Calculated properties

At the r2SCAN level, orthorhombic NbMoGe2Si2 [Amm2, orthorhombic] shows a volume of 14.8 Å³ per atom.
According to PET-MAD-S 1.6 (machine-learned potential), Ga4AlP3NSb [Cm] has a volume of 19.5 Å³ per atom.
At the PET-OMAD-S (machine-learned potential) level, InGa2Sb3 [Cmc21] shows a volume of 30.4 Å³ per atom.
At the r2SCAN level, W4ZnGeC2 [P-6m2] shows a volume of 13.2 Å³ per atom.
According to PBEsol, tetragonal ordered YCoSi0.75Ge0.25 [I4mm, tetragonal] has a volume of 17.0 Å³ per atom.
According to GFN1-xTB (tight binding), tetragonal ordered Sn0.375Si0.625 [I-42m, tetragonal] has a volume of 25.5 Å³ per atom.
At the r2SCAN level, tetragonal MgIn2GeN4 [I-42m, tetragonal] shows a volume of 13.6 Å³ per atom.
At the HSE06 level, Ti2MoAlC2 [P63mc] shows a volume of 12.2 Å³ per atom.
According to PET-OMAD-S (machine-learned potential), orthorhombic SrTlAlTeSe3 [Aem2, orthorhombic] has a volume of 30.0 Å³ per atom.
According to PET-OMat-S (machine-learned potential), orthorhombic ordered BaMgSe0.5S1.5 [Pmm2, orthorhombic] has a volume of 26.7 Å³ per atom.
At the PET-OMat-S (machine-learned potential) level, orthorhombic Y2Pt2In [Immm, orthorhombic] shows a volume of 22.3 Å³ per atom.
According to PET-OMat-S (machine-learned potential), orthorhombic BaAgAuGa2 [Imm2, orthorhombic] has a volume of 24.1 Å³ per atom.
At the PET-MAD-S 1.6 (machine-learned potential) level, TaV5Sn6 [Immm] shows a volume of 20.4 Å³ per atom.
At the LDA level, Na2LiInBr2Cl4 [P1] shows a volume of 24.4 Å³ per atom.
According to r2SCAN+D3(BJ), rhombohedral ordered In0.8Ga0.2P0.8Sb0.2 [R3m, rhombohedral] has a volume of 26.0 Å³ per atom.
At the PBEsol level, orthorhombic Pt3Cu2Ge [Cmmm, orthorhombic] shows a volume of 13.7 Å³ per atom.
According to HSE06+D3, orthorhombic SiHF3 [Cmc21, orthorhombic] (under an applied pressure of 3 GPa) has a volume of 11.9 Å³ per atom.
According to HSE06, Al3Ga2PAs4 [Imm2] has a volume of 22.4 Å³ per atom.
According to HSE06+D3(BJ), monoclinic SbNTe [P21/c, monoclinic] (+3% equibiaxial strain in (001)) has a volume of 33.8 Å³ per atom.
At the MACE-MPA-0 (machine-learned potential) level, Ba2LiAgP2 [C2/m] shows a volume of 25.9 Å³ per atom.
At the r2SCAN level, KNa2PO3S [Cm] (-1.5% biaxial strain in the (001) plane) shows a volume of 16.1 Å³ per atom.
According to PBEsol, orthorhombic RuPtAl2 [Pmmm, orthorhombic] has a volume of 13.6 Å³ per atom.
According to PBEsol, rock-salt MgSe has a volume of 20.2 Å³ per atom.
According to LDA, monoclinic Al2SSe2 [Cc, monoclinic] has a volume of 22.8 Å³ per atom.